First-principles data

## orthorhombic Ag3Cu3SnP in Pmm2
PBEsol results
density: 9.042 g/cm³
mean distance to the nearest neighbour: 2.651 Å
lattice constant a: 4.303 Å
lattice constant b: 5.851 Å
lattice constant c: 4.842 Å
mean distance from the P site to its 12 nearest neighbours: 2.721 Å